Computed values

Within ωB97M-V//ωB97X-D3(BJ), the gas-phase reaction Al(CH3CH(CH3)O)(CH3)2 + SiH(NH2)3 → AlH(CH3CH(CH3)O)(CH3) + Si(CH3)(NH2)3 (second reactant: a molecular model of a hydride on nitride; surface modeled: silicon nitride) (remark: not checked against measurements; another of the model's groups binds in the highest saddle, which may lie too low) is found to have a ΔH‡ (298 K, singlet path, vs. separated reactants) of 37.7 kJ mol⁻¹.

Within PW6B95-D3(BJ)//ωB97X-D3(BJ), the gas-phase abstraction reaction of H atoms with ZnCl<sub>2</sub> to give ZnCl and HCl (remark: the same calculation in ωB97M-V missed its lab check on activation energies) is found to have an enthalpy of activation at 298 K (doublet pathway, from separated reactants) of 18.8 kJ mol⁻¹.

Within PBE0-D3(BJ)//ωB97X-D3(BJ), the gas-phase ligand exchange Ru(CH3)Cp(CO)2 + BH3 → RuHCp(CO)2 + BH2CH3 (remark: not checked against measurements) is found to have a ΔH‡ (298 K, singlet path, vs. separated reactants) of 68.8 kJ mol⁻¹.

the gas-phase reaction TiH4 + H2O → TiH3(OH) + H2 was studied in r²SCAN-D4//PBE0-D3(BJ) (remark: not checked against measurements; the reactants first form a complex; the barrier from the reactants' complex may be much higher), where its one-step barrier height in enthalpy at 298 K with respect to the free reactants equals -74.0 kJ mol⁻¹.

the gas-phase reaction WCp2H2 + NH3 → WCp2H(NH2) + H2 was studied in ωB97M-V//PBE0-D3(BJ) (remark: not checked against measurements; the barrier from the reactants' complex may be much higher), where its one-step barrier height in enthalpy at 298 K with respect to the free reactants equals 258.7 kJ mol⁻¹, its apparent Gibbs free energy barrier of the single step at 298 K and 1 bar, relative to infinitely separated reactants equals 300 kJ mol⁻¹, its apparent Gibbs free energy barrier of the single step at 500 K and 1 bar, relative to infinitely separated reactants equals 329 kJ mol⁻¹ and its apparent Gibbs free energy barrier of the single step at 700 K and 1 bar, relative to infinitely separated reactants equals 356 kJ mol⁻¹.

TaBr<sub>5</sub> + CH<sub>3</sub>OH → Ta(CH<sub>3</sub>O)Br<sub>4</sub> + HBr (gas-phase protonolysis) was studied in PW6B95-D3(BJ)//ωB97X-D3(BJ) (remark: the same calculation in ωB97M-V missed its lab check on activation energies), where its ΔH‡ (298 K, singlet path, vs. separated reactants) equals -6.3 kJ mol⁻¹.

the gas-phase reaction Si(CH3)3(NHSi(CH3)3) + cyclo[OSiH2OSiH2OSiH2OSiH2] → Si(CH3)3(NHSiH2OSiH2OSiH2OSiH2OSi(CH3)3) (second reactant: a molecular model of a siloxane ring of four Si; surface modeled: silica) was studied in PBE0-D3(BJ)//ωB97X-D3(BJ) (remark: not checked against measurements), where its ΔH‡ (298 K, singlet path, vs. separated reactants) equals 107.3 kJ mol⁻¹.

Within CCSD(T)//PBE0-D3(BJ), the gas-phase reaction BH2(OiPr) → BH2(OH) + propene (remark: not checked against measurements) is found to have a ΔH‡_298K for a single step of 258.9 kJ mol⁻¹.

the gas-phase silylation Zn(C2H5)2 + SiH2Cl2 → Zn(SiHCl2)(C2H5) + C2H6 was studied in PBE0-D3(BJ)//ωB97X-D3(BJ) (remark: not checked against measurements), where its ΔH‡ (298 K, singlet path, vs. separated reactants) equals 129.4 kJ mol⁻¹.

the gas-phase reaction Zn(C2H5)Cl → ZnHCl + C2H4 was studied in r²SCAN-D4//PBE0-D3(BJ) (remark: the same calculation in ωB97M-V missed its lab check on main-group barriers), where its activation enthalpy ΔH‡ at 298 K, one step equals 204.0 kJ mol⁻¹.

the gas-phase reaction SiH3(NiPr2) → SiH2 + HNiPr2 was studied in CCSD(T)//PBE0-D3(BJ) (remark: not checked against measurements), where its ΔH‡_298K for a single step equals 271.2 kJ mol⁻¹.

MoOCl<sub>4</sub> + HI → MoOCl<sub>3</sub>I + HCl (gas-phase protonolysis) was studied in CCSD(T)//ωB97X-D3(BJ) (remark: the same calculation in ωB97M-V missed its lab check on activation energies; its basis overbinds saddles with such heavy atoms, so the barrier is probably too low), where its ΔH‡ (298 K, singlet path, vs. separated reactants) equals 42.2 kJ mol⁻¹.

Within r²SCAN-D4//PBE0-D3(BJ), the gas-phase reaction Al(EtCp)(CH3)2 → AlH(CH3)2 + cyclo[C(CHCH3)CHCHCHCH] (remark: the same calculation in ωB97M-V missed its lab check on main-group barriers; the saddle lies below the separated products; a bond opens before this saddle, over an unknown barrier) is found to have an activation enthalpy ΔH‡ at 298 K, one step of 148.8 kJ mol⁻¹.

Within ωB97M(2)//PBE0-D3(BJ), the gas-phase reaction HfCp2(OtBu)2 → HfCp2(OH)(OtBu) + Me2C=CH2 (remark: not checked against measurements) is found to have a ΔH‡_298K for a single step of 250.2 kJ mol⁻¹.

the gas-phase reaction Hf(CH3O)3Cp + HOSiH2OSiH2OH → Hf(OSiH2OSiH2OH)(CH3O)2Cp + CH3OH (second reactant: a molecular model of a pair of neighbouring silanols; surface modeled: silica) was studied in PBE0-D3(BJ)//ωB97X-D3(BJ) (remark: not checked against measurements; the saddle lies below the separated products; a proton relay through the neighboring OH wasn't searched, and can be far lower), where its ΔH‡ (298 K, singlet path, vs. separated reactants) equals -59.1 kJ mol⁻¹.

the gas-phase reaction Al(iBu)3 → AlH(iBu)2 + Me2C=CH2 was studied in r²SCAN-D4//PBE0-D3(BJ) (remark: the same calculation in ωB97M-V missed its lab check; the saddle lies below the separated products), where its ΔH‡_298K for a single step equals 86.5 kJ mol⁻¹.